Pd2NiAu in R-3m, rhombohedral, (11-20) facet, 8.3 Å thin film by PBEsol => net magnetic moment μ 0.3 μ_B/atom
GdPd2SiGe in Cmcm, orthorhombic by PBEsol => net magnetic moment μ 1.4 μ_B/atom